First-principles data

crystal	space group	case	method	remark	result
Bi2FeAlO6	#146	neutral missing Fe atom (VFe), 40-atom cell	PBEsol	not the ground state	net spin magnetisation per cell 12 μB; maximum spin magnetic moment on a single atom 3.112 μB
NiAlF5	C2/m	Ge substituting for Al, 1 in 4	PBEsol	doubtful: the moment doesn't fit the electron count, so bands are partly filled on this k-mesh	net spin magnetisation per cell 0.520 μB; maximum spin magnetic moment on a single atom 1.592 μB
Cs2NaAlCl6	#225	neutral missing Cs atom (VCs), 30-atom cell	r²SCAN	doubtful: the moment doesn't fit the electron count, so bands are partly filled on this k-mesh	net spin magnetisation per cell 0.801 μB; maximum spin magnetic moment on a single atom 0.093 μB
gallium(II) sulfide	-	neutral missing Ga atom (VGa) in a sheet, 36-atom cell	HSE06	doubtful	net spin magnetisation per cell 1 μB
CdSbS2Br	#12	Se-on-Br substitution (SeBr), 25% Se	r²SCAN+D3(BJ)	-	net spin magnetisation per cell 1 μB; maximum spin magnetic moment on a single atom 0.513 μB
AuAlC2N4	#12	neutral missing N atom (VN) (site 1 of 2), 24-atom cell	LDA	doubtful	net spin magnetisation per cell 0.006 μB; maximum spin magnetic moment on a single atom 0.002 μB
Li2CdMn3O8	R-3m	neutral Mn interstitial, 28-atom cell	LDA+U	-	net spin magnetisation per cell 25 μB; maximum spin magnetic moment on a single atom 4.700 μB
ordered W0.5Mo0.5SSe	#156	Bi-on-S substitution (BiS) (next to 3 W), under +1.5% of biaxial strain in the (0001) plane, 1 in 8	r²SCAN	doubtful	net spin magnetisation per cell 0.933 μB
BN	P-6m2	neutral B vacancy (site 2 of 2), 36-atom cell	rev-vdW-DF2	doubtful: the moment doesn't fit the electron count, so bands are partly filled on this k-mesh	net spin magnetisation per cell 0.763 μB; maximum spin magnetic moment on a single atom 0.157 μB
CoAl2O4	Fd-3m	neutral Co vacancy, 56-atom cell	PBE	-	net spin magnetisation per cell 2.927 μB; maximum spin magnetic moment on a single atom 2.670 μB
rhombohedral B4C	R-3m	neutral B vacancy (next to 6 B), 60-atom cell	r²SCAN	-	net spin magnetisation per cell 1 μB; maximum spin magnetic moment on a single atom 0.080 μB
ordered Cd0.5Hg0.25Zn0.25Se	#1	Cu-on-Hg substitution (CuHg), 1 in 4	PBE	doubtful	net spin magnetisation per cell 0.444 μB; maximum spin magnetic moment on a single atom 0.119 μB
In3As2Sb	#156	Sn-on-Sb substitution (SnSb), 1 in 4	PBEsol	doubtful: the moment doesn't fit the electron count, so bands are partly filled on this k-mesh	net spin magnetisation per cell 0.650 μB; maximum spin magnetic moment on a single atom 0.117 μB
La4Ti3O12	#148	Hf-on-La substitution (HfLa) (6-fold site), 1 in 8	PBEsol	-	net spin magnetisation per cell 0.999 μB; maximum spin magnetic moment on a single atom 0.298 μB
4H-tin diselenide	-	In-on-Sn substitution (InSn), under -3% of biaxial strain in the (0001) plane, 1 in 8	PBE+D3(BJ)	doubtful	net spin magnetisation per cell 0.195 μB; maximum spin magnetic moment on a single atom 0.020 μB
InSbSe3	-	P-on-Se substitution (PSe) (next to 3 Sb) in a sheet, 4.76% P	PBE+D3(BJ)	doubtful	net spin magnetisation per cell 0.000 μB; maximum spin magnetic moment on a single atom 0.000 μB
ordered Ge1.5Si1.5N4	#146	O-on-N substitution (ON) (next to 2 Ge and 1 Si), 1 in 16	PBEsol	-	net spin magnetisation per cell 0.926 μB; maximum spin magnetic moment on a single atom 0.104 μB
cubic strontium hafnate	-	Bi-on-Hf substitution (BiHf), 1 in 8	PBEsol	doubtful	net spin magnetisation per cell 0.407 μB; maximum spin magnetic moment on a single atom 0.099 μB
MgAg2SiS4	#82	neutral Si-on-S antisite defect (SiS), 32-atom cell	PBE	-	net spin magnetisation per cell 2 μB; maximum spin magnetic moment on a single atom 0.909 μB
B1 scandium nitride	-	neutral missing Sc atom (VSc), 32-atom cell	PBE	doubtful	net spin magnetisation per cell 0.497 μB; maximum spin magnetic moment on a single atom 0.053 μB
Cs2CuF6	#225	Rb-on-Cs substitution (RbCs), 12.5% Rb	PBEsol	-	net spin magnetisation per cell 4 μB; maximum spin magnetic moment on a single atom 0.464 μB
NbVO5	Cc	N substituting for O (site 3 of 5), 5% N	PBEsol	-	net spin magnetisation per cell 1 μB; maximum spin magnetic moment on a single atom 0.505 μB
GeSi2	#12	neutral missing Ge atom (VGe), 36-atom cell	LDA	-	net spin magnetisation per cell 0.000 μB; maximum spin magnetic moment on a single atom 0.000 μB
Sr4SiIBr3	#215	neutral missing Br atom (VBr), 36-atom cell	LDA	doubtful	net spin magnetisation per cell 0.193 μB; maximum spin magnetic moment on a single atom 0.003 μB